Computed values

At the r²SCAN+U level, VP₂O₇ (P2₁, monoclinic) shows a vanadium 3d occupation number per atom of 2.9, a vanadium 3d band centre (filled states only, valence band top at zero) of -3.72 eV, a phosphorus 3p occupation number per atom of 1.1, a phosphorus 3p band centre (filled states only, valence band top at zero) of -6.34 eV, an oxygen 2p occupation number per atom of 5.0 and an oxygen 2p band centre (filled states only, valence band top at zero) of -3.96 eV. According to DFT-r2SCAN, VCuAu2 (P4/mmm) has a V 3d PDOS at EF (states/eV/V atom) of 0.70, a Cu 3d PDOS at EF (states/eV/Cu atom) of 0.076 and an Au 5d PDOS at EF (states/eV/Au atom) of 0.094. According to DFT-r2SCAN, Pt₂PdSrSi₂ (P3̄m1, trigonal) has a R at λ = 450 nm of 47 %, a R at λ = 550 nm of 64 %, a R at λ = 633 nm of 64 % and a R at λ = 650 nm of 65 %. At the r²SCAN+rVV10 level, C₄H₆ClLiO₆ (P1̄, triclinic) shows a magnitude of e²qQ/h at the Cl site of 3.21 MHz and a highest Cl NQR frequency of 1.81 MHz. According to r²SCAN+rVV10, C₁₆H₁₆N₂O₃ (P1̄, triclinic) has a ΔE_hull of 184 meV atom⁻¹, a cohesive energy (E_coh) of 5.03 eV/atom and a volumetric mass density of 1.50 g/cm^3. At the DFT-r2SCAN level, Fe₁₇Y₂C₂ (C2/m, monoclinic) shows a heat of formation of -0.04 eV/atom. According to DFT-r2SCAN, AlPd₈Te₂ (C2/m, monoclinic) has an ε2^inter(3 eV) of 10 and an ε2^inter(5 eV) of 6.2. According to DFT-HSE06, Ba6RhP2Br3 (C2/m) has a theoretical smallest direct gap of 2.01 eV and a theoretical fundamental gap including spin–orbit effects of 1.99 eV. According to DFT-r2SCAN, PdCu3Au4 (P4/mmm) has an ε2^inter(0.5 eV) of 73, an ε2^inter(0.75 eV) of 26, an ε2^inter(1 eV) of 15, an ε2^inter(1.25 eV) of 14, an ε2^inter(1.5 eV) of 11 and an ε2^inter(2 eV) of 10. At the DFT-r2SCAN level, Ca2Pd3Ge2 (C2/m) shows a magnitude of e²qQ/h at the Ge site of 20.2 MHz and a highest Ge NQR frequency of 3.36 MHz. According to DFT-r2SCAN, Mn₂VTiAs₄ (P2/m, monoclinic) has a C46 of 1.0 GPa. At the DFT-r2SCAN level, BiSr₂SbO₆ (P2₁/c, monoclinic) shows a me* along b of 0.40 m_e, an electron effective mass along a direction 14° from [001] of 0.49 m_e and an electron mass in a direction 14° away from the perpendicular to the b–c plane of 0.57 m_e.